DFT results

Compound; Space group; System; Theory; Result
C1 Lu5 N4; I4/m, No. 87; -; r²SCAN; "crystallographic density Dx 11.60 g cm⁻³; formation energy ΔEcp relative to the most competing phases 76 meV/atom; cohesive energy Ec 6.52 eV/atom; Fermi-level density of states 0.28 per eV per atom"
Ag3 Cl3 Ru4 Te8; Pmn2₁, No. 31; -; r²SCAN; ΔEf -0.43 eV/atom
perovskite calcium ferrate(IV); Pnma, No. 62; (10-1) facet; r²SCAN; surface energy γ 1.28 J m-2
Cd3 Ge3 Mo2 O12; Ia-3d, No. 230; -; r2SCAN+U; "largest atomic magnetic moment 1.78 μ_B; spontaneous magnetization 0.00 T; energetic preference for ferromagnetism over the lowest-lying alternative ordering -4 meV per magnetic atom"